DFT results

Compound; Space group; Theory; Theoretical band gap E_g [eV]
ClSbSn; P3m1; HSE06; 0.00